Simulation summary

- RbAgPO4 [P2/c, #13]: r²SCAN largest atomic moment 0.38 μB, magnetisation 0.00 T, lead of parallel spins over the best other order -59.2 meV per magnetic atom